| Crystal | Symmetry | Case | Theory | Remark | Result |
|---|---|---|---|---|---|
| Zn3IrSc4 | P4/mmm | neutral vacancy on the iridium sublattice (V(Ir)), 32 atoms/cell | MS-B86bl | - | density of states within about 0.4 eV of the Fermi energy 0.612 states/eV per atom |
| GaZn8Ag2(100) surface | C2/m | film thickness 20.1 Å | DFT (LDA) | - | WF 4.52 eV |
| Cu2NiBa(11-20) surface | R3m | film thickness 10.4 Å | DFT-HSE06 | - | calculated band gap 0.00 eV |
| Y4Bi3 | I-43d | neutral Bi interstitial, 28-atom cell, Y-rich | TM | doubtful: it includes the strain energy of another functional's geometry | formation energy E_f 4.76 eV |
| Co9MoTa2(0001) surface | P-3m1 | film thickness 6.2 Å | r²SCAN+rVV10 | - | density of states within about 0.2 eV of the Fermi energy 0.790 states/eV per atom; spin polarisation in the vicinity of the Fermi level -39.34 %; highest spin magnetic moment among all atomic sites 1.363 Bohr magnetons |
| OsTe2 | - | (010) film, about 13 Å thick, with S for the outermost Te | DFT-PBEsol | - | mean nearest-neighbor separation 2.508 angstrom; geometric thickness (center to center of the outermost atoms) 10.68 angstrom; nearest-neighbour distance from a substitution site to the rest of the slab 2.312 angstrom |
| Ag5CuSn2 | Fmm2 | neutral Ag vacancy (site 2 of 5), 32-atom cell, from the pure elements | DFT-r2SCAN | - | formation energy E_f 0.39 eV |
| AlZnCuBa | R3m | neutral vacancy on the copper sublattice (V(Cu)), vs. pure elements, 32 atoms/cell | DFT-HSE06 | doubtful: it includes the strain energy of another functional's geometry | formation energy E_f 0.81 eV |
| ordered Sr2Si0.5Ge0.5O4 | Pc | - | rigid-ion Morse (force field) | - | cell volume per atom 15.1 Å3/atom |
| Zn4PdHf(110) surface | P4/mmm | film thickness 10.6 Å | DFT-r2SCAN | - | density of states within about 0.2 eV of the Fermi energy 0.495 states/eV per atom |
| Hf2GaC | R3m | Sn substituting for Ga, 1 in 7 | DFT-HSE06 | doubtful | ΔE_sub -0.17 eV |
| Mg3Cd3Se4Te2 | P3m1 | P substituting for Se (site 1 of 4), 1 in 16 | MS-PBEl | doubtful: the moment doesn't fit the electron count, so bands are partly filled on this k-mesh | M_tot per cell 0.556 Bohr magnetons; highest spin magnetic moment among all atomic sites 0.046 Bohr magnetons |
| Ni5Pd2Co(001) surface | Immm | film thickness 15.0 Å | DFT-PBEsol | - | density of states within about 0.2 eV of the Fermi energy 1.408 states/eV per atom; spin polarisation in the vicinity of the Fermi level -70.51 %; highest spin magnetic moment among all atomic sites 1.726 Bohr magnetons |
| CaAg2GaS4 | I-42m | O substituting for S, 1 in 16 | DFT-PBEsol | - | density of states within about 0.4 eV of the Fermi energy 0.226 states/eV per atom |
| ordered ZrSe1.5Te0.5 | Cm | two-dimensional crystal, 1-layer slab | DFT (LDA) | doubtful | WF 5.29 eV |
| NiCsBr3(11-20) surface | P6_3/mmc | film thickness 11.1 Å | HISS | - | electron affinity 3.38 eV |
| Pb3SSe2(100) surface | P2_1/m | film thickness 14.8 Å | WC | - | calculated minimum vertical band gap 0.683 eV |
| Fe2LaKO6 | P4/mmm | neutral vacancy on the oxygen sublattice (V(O)) (site 2 of 3), vs. pure elements, 40 atoms/cell | DFT-HSE06 | doubtful: it includes the strain energy of another functional's geometry | formation energy E_f -0.40 eV |
| CoRuMnV(110) surface | F-43m | film thickness 4.1 Å | DFT-PBEsol | doubtful | density of states within about 0.2 eV of the Fermi energy 1.173 states/eV per atom; spin polarisation in the vicinity of the Fermi level 7.72 %; highest spin magnetic moment among all atomic sites 3.377 Bohr magnetons |
| SnSi5 | P3m1 | arsenic-for-silicon substitution (As(Si)) (site 5 of 10), substitution level 1/30 | LAK | - | density of states within about 0.4 eV of the Fermi energy 0.119 states/eV per atom |
| Pt3MnO8 | - | neutral vacancy on the platinum sublattice (V(Pt)) in a sheet, 36 atoms/cell | DFT-PBEsol | not the ground state | M_tot per cell 7 Bohr magnetons; highest spin magnetic moment among all atomic sites 2.578 Bohr magnetons |
| CuCsS4 | P2_12_12_1 | antimony-for-sulfur substitution (Sb(S)) (next to 1 Cu and 1 S), substitution level 1/32 | DFT-HSE06 | - | calculated electronic gap between occupied and empty levels 1.422 eV; M_tot per cell 1 Bohr magnetons; highest spin magnetic moment among all atomic sites 0.245 Bohr magnetons |
| ordered Cd0.8Hg0.2S0.6Te0.4 | Cm | - | DFT-r2SCAN | - | cell volume per atom 29.0 Å3/atom |
| Mo5V4 | C2/m | - | DFT-r2SCAN | - | mean Mo–neighbor distance (8 nearest neighbors) 2.660 angstrom |